Simulation summary

compound  system  method  remark  stable charge state across the Si0.25Ge0.75 band gap [e]
an O vacancy near the interface of SiO2 on relaxed Si0.25Ge0.75(001)  0.0 Å into the amorphous SiO2 from interface 1  HSE06  one site in one model; shallow levels aren't counted  0.00